First-principles data

Task: estimate the r2SCAN result for Pt3SnSb2 (Cmcm).
Answer: ΔE_f -0.49 eV atom⁻¹

Task: estimate the LDA result for In4HgSe3 (P2/c) (remark: doubtful: it includes the strain energy of another functional's geometry).
Answer: ΔE_f -0.43 eV atom⁻¹

Task: estimate the RPA@r2SCAN result for Ag1 Cu1 Pd1 Sn1 (No. 47).
Answer: ΔE_f -0.20 eV atom⁻¹

Q: What does PBEsol give for Cu2 S2 Sn1 Te1 (No. 44)?
A: The ΔE_f is -0.25 eV atom⁻¹.

Q: What does rev-vdW-DF2 give for Mo1 Nb2 Te6 (No. 12)?
A: The ΔE_f is -0.36 eV atom⁻¹.

Task: estimate the r2SCAN+rVV10 result for Se5 Sn2 Te1 V1 (No. 156).
Answer: ΔE_f -0.45 eV atom⁻¹

Task: estimate the PBEsol result for Hf1 Si1 W1 (No. 189).
Answer: ΔE_f -0.57 eV atom⁻¹

Q: What does r2SCAN give for ordered CdS0.25Se0.5Te0.25 (No. 160)?
A: The ΔE_f is -0.59 eV atom⁻¹.